{"compound": "OsRuAl4", "space_group": "C2/m", "system": "(100)-oriented surface, 12.5 Å thick film", "method": "MS2", "remark": "doubtful: it includes the strain energy of another functional's geometry", "surface energy γ [J m⁻²]": 2.07}
{"compound": "SrZrBi2", "space_group": "R-3m", "system": "(11-20)-oriented surface, 4.3 Å thick film", "method": "optB88-vdW", "CBM depth below vacuum [eV]": 3.60}
{"compound": "HfTaC2", "space_group": "P4/mmm", "system": "(110)-oriented surface, 6.8 Å thick film", "method": "PBE", "surface energy γ [J m⁻²]": 1.54}
{"compound": "A15 Mo3Ga", "space_group": "Pm-3n", "system": "neutral Ga vacancy, 32-atom cell", "method": "LAK", "DOS within ~0.4 eV of EF [states/eV per atom]": 0.429}
{"compound": "Al2B3P5", "space_group": "Cm", "system": "(010) surface, 5.1 Å film", "method": "LDA", "remark": "doubtful: it includes the strain energy of another functional's geometry", "surface energy γ [J m⁻²]": 1.31}
{"compound": "CdMnSe2", "space_group": "R3m", "system": "(11-20) surface, 6.4 Å film", "method": "MACE-MPA-0+D3(BJ) (machine-learned potential)", "surface energy γ [J m⁻²]": 0.58}
{"compound": "TiO2-II", "space_group": "Pbcn", "system": "N substituting for O, 1 in 16", "method": "r²SCAN", "unit-cell edge length a [angstrom]": 4.556, "lattice constant b [angstrom]": 5.534, "lattice parameter c [angstrom]": 4.917, "mean dopant–neighbour distance over the 3 closest atoms [angstrom]": 2.017, "ΔV_atom/V_atom [%]": 1.060}
{"compound": "SnCu", "system": "thin (10-10)-oriented layer, approximately 7 Å thick, with Al on the outermost Sn sites", "method": "RPBE", "workfunction [eV]": 4.07}
{"compound": "gold", "space_group": "Fm-3m", "method": "PBE", "bulk modulus B [GPa]": 126, "measured": "bulk modulus 173 GPa (fcc, 293 K, adiabatic, from elastic moduli)"}
{"compound": "tantalum disulfide", "system": "Se_S in a sheet, 1-in-24 replacement", "method": "PBEsol", "unit-cell edge length a [angstrom]": 3.332, "thickness d from the bottommost to the topmost atom [angstrom]": 3.279, "mean dopant–neighbour distance over the 3 closest atoms [angstrom]": 2.589, "ΔA_atom/A_atom [%]": 0.227}
{"compound": "CsCl-type ScAl", "system": "Au_Al, 1-in-16 replacement", "method": "r2SCAN+SOC", "DOS within ~0.4 eV of EF [states/eV per atom]": 0.513}
{"compound": "SnGe2SiO8", "space_group": "Cmm2", "system": "Ga_Ge (site 2 of 2), 12.5% Ga-doped", "method": "PBEsol", "unit-cell edge length a [angstrom]": 6.262, "lattice constant b [angstrom]": 6.351, "lattice parameter c [angstrom]": 5.867, "mean dopant–neighbour distance over the 6 closest atoms [angstrom]": 1.974, "ΔV_atom/V_atom [%]": 0.543}
{"compound": "PdNiGe2", "space_group": "Pmc21", "system": "(010)-oriented surface, 5.9 Å thick film", "method": "LDA", "workfunction [eV]": 4.56}
{"compound": "Sn2PtS4Se2", "system": "P substituting for Se in a sheet, 1 in 6", "method": "SevenNet-l3i5 (machine-learned potential)", "substitution energy E_sub [eV]": 0.61}
{"compound": "lanthanum nickel carbide", "system": "thin (010)-oriented layer, thickness ≈ 9 Å, indices referred to the ordered cell, Si substituted for the outermost C", "method": "PBE", "total magnetic moment per atom [μ_B/atom]": 0.07}
{"compound": "SrIn2P2", "space_group": "P63/mmc", "system": "(11-20) surface, 6.2 Å film", "method": "PBE", "workfunction [eV]": 3.96}
{"compound": "Al5P3As2", "space_group": "Imm2", "system": "(100)-oriented surface, 3.9 Å thick film", "method": "PBE", "CBM depth below vacuum [eV]": 3.73}
{"compound": "Sr2ZrTiO6", "space_group": "Fm-3m", "method": "PBE", "bulk modulus B [GPa]": 162}
{"compound": "tungsten(VI) oxide", "space_group": "P4/mmm", "system": "neutral V_W, biaxial ε∥ = +2% on (001), 32 atoms/cell", "method": "PBEsol", "average displacement of first-nearest-neighbor atoms away from the defect site [angstrom]": 0.065, "maximum host-atom displacement Δr_max [angstrom]": 0.145}
{"compound": "3R-copper indium oxide", "system": "(11-20)-oriented surface, 6.7 Å thick film", "method": "PBE+D3", "IP [eV]": 4.70}
{"compound": "W3MoSe6Te2", "space_group": "Pm", "method": "r2SCAN+D3(BJ)", "average electron effective mass [m₀]": 0.65}
{"compound": "magnesium tantalate", "space_group": "Pmn21", "system": "N_O (site 4 of 4), 1-in-24 replacement", "method": "r2SCAN+D3(BJ)", "M_tot per cell [μ_B]": 1, "largest local magnetic moment (spin contribution) [μ_B]": 0.615}
{"compound": "HfSSe", "space_group": "Cm", "system": "neutral Se vacancy (site 3 of 3), 27-atom cell, from the pure elements", "method": "r2SCAN+D3(BJ)", "defect formation energy [eV]": 4.00}
{"compound": "2H-tungsten disulfide", "space_group": "P63/mmc", "system": "Ga_W, (0001)-oriented, in-plane biaxial strain of +4.5%, 1 of 8 sites doped", "method": "r²SCAN", "remark": "doubtful: it includes the strain energy of another functional's geometry", "substitution energy E_sub [eV]": 3.96}